Simulation summary

MACE-MPA-0 (machine-learned potential) predicts that Ag6Cu6Sn3Sb in Pmm2 has a lowest optical phonon at the zone centre (negative if imaginary) of 29.61 cm⁻¹.
PBEsol predicts that EuGe2-type CaSi2 in P-3m1 (-1.5% biaxial strain in the (11-20) plane) has a lowest optical phonon at the zone centre (negative if imaginary) of 189.6 cm⁻¹.
PBE predicts that PbFBr in P4/nmm (on the lattice of PbFCl) has a lowest optical phonon at the zone centre (negative if imaginary) of 48.71 cm⁻¹, a mean electronic relative permittivity of 5.486 and a long-wavelength refractive index (mean over directions) of 2.342.
Experimentally, unstrained GaN (hexagonal, P63mc) has an electronic permittivity of 5.35 (298 K) and a refractive index of 2.4. PBE predicts that GaN ((11-20) plane strained biaxially by -1.2%) has a lowest optical phonon at the zone centre (negative if imaginary) of 136.2 cm⁻¹, a mean electronic relative permittivity of 5.887 and a long-wavelength refractive index (mean over directions) of 2.426.
RPBE predicts that a sheet of MoS2 has a lowest optical phonon at the zone centre (negative if imaginary) of 271.9 cm⁻¹.
PBEsol gives In5AlP6 in P-4m2 (at 6 GPa) a lowest optical phonon at the zone centre (negative if imaginary) of 43.94 cm⁻¹.
rigid-ion Morse (force field) gives SnGeSi2O8 in R3m a lowest optical phonon at the zone centre (negative if imaginary) of -125.6 cm⁻¹.
GFN1-xTB (tight binding) predicts that GaAl2PAs2 in I-4m2 ((001)-plane biaxial strain: +3%, cell clamped out of plane) has a lowest optical phonon at the zone centre (negative if imaginary) of 69.99 cm⁻¹.
PET-OMat-S (machine-learned potential) predicts that fluorite-type TiH2 has a lowest optical phonon at the zone centre (negative if imaginary) of 1082 cm⁻¹.
PBEsol gives ScB2N3 in P3m1 (in the AlB2N3 lattice) a lowest optical phonon at the zone centre (negative if imaginary) of -160.2 cm⁻¹, a mean electronic relative permittivity of 7.761 and a long-wavelength refractive index (mean over directions) of 2.786.
r2SCAN+rVV10 gives Se in P3121 ((0001) plane strained biaxially by +1.5%) a lowest optical phonon at the zone centre (negative if imaginary) of 104.5 cm⁻¹.
PET-OMAD-S (machine-learned potential) gives TaNb3N4 in Pmm2 a lowest optical phonon at the zone centre (negative if imaginary) of 107.2 cm⁻¹.
PBE gives BaNCSCl in P21/m a lowest optical phonon at the zone centre (negative if imaginary) of 55.42 cm⁻¹, a mean electronic relative permittivity of 3.317 and a long-wavelength refractive index (mean over directions) of 1.821.
WC gives Y2RhZn in P4/mmm a lowest optical phonon at the zone centre (negative if imaginary) of 94.44 cm⁻¹.
r2SCAN gives cubic Laves phase CaPd2 a lowest optical phonon at the zone centre (negative if imaginary) of 66.32 cm⁻¹.
PET-OMAD-S (machine-learned potential) predicts that In3PAs2 in Imm2 has a lowest optical phonon at the zone centre (negative if imaginary) of 52.46 cm⁻¹.
PET-OMat-S (machine-learned potential) predicts that Ge7C in P3m1 has a lowest optical phonon at the zone centre (negative if imaginary) of 50.29 cm⁻¹.
r2SCAN gives Ga2O3 in R3m a lowest optical phonon at the zone centre (negative if imaginary) of 130.1 cm⁻¹.
r2SCAN gives Cu2AuAl in Fm-3m a lowest optical phonon at the zone centre (negative if imaginary) of 152.8 cm⁻¹.
GFN1-xTB (tight binding) gives anti-CdI2-type Ti2O in P-3m1 (-4.5% biaxial strain in the (0001) plane, other dimensions held) a lowest optical phonon at the zone centre (negative if imaginary) of 164.3 cm⁻¹.
SevenNet-0 (machine-learned potential) predicts that IrCoAl2 in Fm-3m has a lowest optical phonon at the zone centre (negative if imaginary) of 91.96 cm⁻¹.
PET-OMAD-S (machine-learned potential) predicts that Al4PN3 in P-43m has a lowest optical phonon at the zone centre (negative if imaginary) of 213.1 cm⁻¹.
PET-OMat-S (machine-learned potential) gives Mn3Co3AsP2 in P-6 a lowest optical phonon at the zone centre (negative if imaginary) of 138.3 cm⁻¹.
PBE+D3(BJ) predicts that 1T-PtSe2 in P-3m1 (-1% uniaxial strain along [0001]) has a lowest optical phonon at the zone centre (negative if imaginary) of 160.0 cm⁻¹.